Ta4Pd5Pt (Cmmm) / LDA / electronic density of states near the Fermi level (within about 0.2 eV): 0.668 states/eV per atom
intermetallic CaNiAu (Imma, No. 74) / HSE06 / electronic density of states near the Fermi level (within about 0.2 eV): 0.283 states/eV per atom
MgZnSiO4 (Cmc2_1, No. 36) / HSE06 / atomic volume: 8.8 Å^3/atom
intermetallic Rh2PtGa (P4/mmm, No. 123) / PET-OMat-S (machine-learned potential) / elastic stiffness c44: 124.3 GPa / polycrystalline Poisson's ratio ν (Hill average): 0.337 / longitudinal sound speed in the polycrystalline material: 4.788 km s⁻¹ / S-wave velocity of the polycrystalline material: 2.373 km s⁻¹ / Debye temperature from elastic constants: 324.7 K